DFT results

At the PET-MAD-S 1.6+D3(BJ) (machine-learned potential) level, monoclinic TiMo3S6Se2 in Cm (remark: without LO-TO splitting) shows a maximum zone-center phonon frequency (no LO-TO splitting) of 411 cm-1.
At the DFT-PBEsol level, tetragonal RuFe2Ni in P4/mmm (remark: without LO-TO splitting) shows a maximum zone-center phonon frequency (no LO-TO splitting) of 244 cm-1.
According to EAM (force field), Pt3Au2Ag in Amm2 (remark: without LO-TO splitting) has a maximum zone-center phonon frequency (no LO-TO splitting) of 175 cm-1.
At the DFT-PBEsol level, cubic Li2AgCd in F-43m (remark: without LO-TO splitting) shows a maximum zone-center phonon frequency (no LO-TO splitting) of 357 cm-1.